Calculated properties

ZrSSe (P-6m2, no. 187)
functional: PBE+D3(BJ)
mass per unit volume: 4.887 g/cc
average nearest-neighbor distance ⟨d$_{NN}$⟩: 2.640 Å
a-axis length: 3.600 Å
unit-cell parameter c: 12.25 Å
average nearest-neighbor distance at the 6-coordinate Zr site: 2.640 Å

NaLiSn4O6 (P-3m1)
functional: PBE
mass per unit volume: 5.210 g/cc
average nearest-neighbor distance ⟨d$_{NN}$⟩: 2.260 Å
a-axis length: 3.292 Å
unit-cell parameter c: 20.40 Å
average nearest-neighbor distance at the 6-coordinate Sn site: 2.499 Å

Ag4NbTiSc2 (Pmm2)
functional: PBEsol
mass per unit volume: 7.748 g/cc
average nearest-neighbor distance ⟨d$_{NN}$⟩: 2.853 Å
a-axis length: 2.961 Å
lattice constant b: 4.734 Å
unit-cell parameter c: 10.12 Å
average nearest-neighbor distance at the 12-coordinate Ti site: 2.929 Å

NiAs-type MnSb (P6$_{3}$/mmc, no. 194)
functional: PBE
mass per unit volume: 7.208 g/cc
average nearest-neighbor distance ⟨d$_{NN}$⟩: 2.749 Å
a-axis length: 4.099 Å
unit-cell parameter c: 5.596 Å
average nearest-neighbor distance at the 8-coordinate Mn site: 2.761 Å
measured: density = 6.9 g/cm³, a = 4.15, c = 5.78 Å (NiAs type, 298 K)

Ir$_{3}$Ga (P6$_{3}$/mmc, no. 194)
functional: PBE
mass per unit volume: 18.38 g/cc
average nearest-neighbor distance ⟨d$_{NN}$⟩: 2.712 Å
a-axis length: 5.543 Å
unit-cell parameter c: 4.390 Å
average nearest-neighbor distance at the 12-coordinate Ir site: 2.745 Å

W$_{2}$CoNi (P4/mmm, no. 123)
functional: PBEsol
remark: not the ground state
mass per unit volume: 15.50 g/cc
average nearest-neighbor distance ⟨d$_{NN}$⟩: 2.582 Å
a-axis length: 3.156 Å
average nearest-neighbor distance at the 14-coordinate W site: 2.752 Å

Ca$_{3}$PH$_{3}$ (Pm-3m, no. 221)
functional: PBEsol
mass per unit volume: 1.665 g/cc
average nearest-neighbor distance ⟨d$_{NN}$⟩: 2.679 Å
a-axis length: 5.358 Å
average nearest-neighbor distance at the 4-coordinate H site: 2.679 Å

HfNb2CrC4 (R3m)
functional: r²SCAN
mass per unit volume: 8.756 g/cc
average nearest-neighbor distance ⟨d$_{NN}$⟩: 2.205 Å
a-axis length: 3.174 Å
unit-cell parameter c: 30.29 Å
average nearest-neighbor distance at the 6-coordinate Cr site: 2.157 Å

K$_{2}$Nb$_{2}$O$_{3}$Se$_{3}$ (R3m, no. 160)
functional: PBE
mass per unit volume: 4.745 g/cc
average nearest-neighbor distance ⟨d$_{NN}$⟩: 2.427 Å
a-axis length: 6.242 Å
unit-cell parameter c: 17.08 Å
average K-site bond length (first coordination sphere): 3.145 Å

SrAl$_{3}$Ga (Cmme, no. 67)
functional: PBE
mass per unit volume: 3.545 g/cc
average nearest-neighbor distance ⟨d$_{NN}$⟩: 2.803 Å
a-axis length: 6.335 Å
lattice constant b: 11.10 Å
unit-cell parameter c: 6.351 Å

MgCoO$_{2}$ (P3m1, no. 156)
functional: PBE
remark: not the ground state
mass per unit volume: 3.975 g/cc
average nearest-neighbor distance ⟨d$_{NN}$⟩: 1.981 Å
a-axis length: 3.275 Å
unit-cell parameter c: 5.182 Å
average nearest-neighbor distance at the 4-coordinate Co site: 1.992 Å

NaLiS (P6$_{3}$/mmc, no. 194)
functional: PBEsol
mass per unit volume: 1.964 g/cc
average nearest-neighbor distance ⟨d$_{NN}$⟩: 2.577 Å
a-axis length: 4.122 Å
unit-cell parameter c: 7.122 Å
average nearest-neighbor distance at the 12-coordinate Na site: 2.972 Å

ordered ZnS$_{0.5}$Se$_{0.5}$ (P-4m2, no. 115)
functional: PBEsol
mass per unit volume: 4.840 g/cc
average nearest-neighbor distance ⟨d$_{NN}$⟩: 2.359 Å
a-axis length: 3.886 Å
unit-cell parameter c: 5.494 Å
shortest Zn–X distance (X any atom): 2.338 Å

MgAu$_{2}$SiO$_{4}$ (P-3m1, no. 164)
functional: PBE
mass per unit volume: 7.671 g/cc
average nearest-neighbor distance ⟨d$_{NN}$⟩: 1.970 Å
a-axis length: 2.865 Å
average Au-site bond length (first coordination sphere): 2.075 Å

Sc$_{3}$InGa$_{2}$N$_{6}$ (C2, no. 5)
functional: r²SCAN
mass per unit volume: 5.938 g/cc
average nearest-neighbor distance ⟨d$_{NN}$⟩: 2.182 Å
a-axis length: 5.470 Å
lattice constant b: 9.401 Å
unit-cell parameter c: 5.464 Å
angle between the a and c axes of the conventional cell: 109.6 °

YFeO$_{3}$ (Pm-3m, no. 221)
functional: PBE
mass per unit volume: 5.917 g/cc
average nearest-neighbor distance ⟨d$_{NN}$⟩: 2.048 Å
a-axis length: 3.782 Å
average nearest-neighbor distance at the 6-coordinate Fe site: 1.891 Å
measured: YFeO3 (perovskite, Pnma): density = 5.667 g/cm³ (from unit-cell volume)